First-principles data

Formula	Case	Method	Remark	Result
non-crystalline InGaZnO4 formed by cooling at 270 kelvin per picosecond	Zn atom (bonded to 3 O and 1 H; to 4 O without the defect; 1.72 Å from the defect) at an O vacancy holding one H (charge -1; as H on metal; the missing O was bonded to 2 In and 2 Zn; nearest metals Zn at 1.7 Å, Zn at 1.9 Å, In at 2.7 Å, In at 2.7 Å and Ga at 3.2 Å)	HSE06 on r²SCAN geometries	such values missed their lab check; a learned potential made the glass; metals trap two of the electrons, and in HSE06 such forms are almost never as stable as charge +1; includes a lasting rearrangement of the glass	nuclear quadrupole coupling constant C_Q of ⁶⁷Zn 28.6 MHz
amorphous In-Ga-Zn oxide (In:Ga:Zn = 1:3:6)	Zn atom (bonded to 4 O; 3.12 Å from the defect) at interstitial H (charge -1; as a hydroxyl; nearest metals Ga at 2.3 Å, Zn at 2.4 Å, Zn at 2.5 Å, Zn at 2.6 Å and Zn at 2.6 Å)	r2SCAN	such values missed their lab check; a learned potential made the glass; metals trap two of the electrons, and in HSE06 such forms are almost never as stable as charge +1; includes a lasting rearrangement of the glass	nuclear quadrupole coupling constant C_Q of ⁶⁷Zn 18.4 MHz; EFG tensor asymmetry 0.22